Calculated properties

LDA run on KCaAs (P4/nmm), neutral V_As defect, simulation box of 24 atoms finished: calculated widest gap near the Fermi level = 0.532 eV, calculated gap between filled and empty levels = 0.036 eV
DSH run on MgCd3HgTe5 (R3m) finished: calculated widest gap near the Fermi level = 1.439 eV, calculated gap between filled and empty levels = 1.439 eV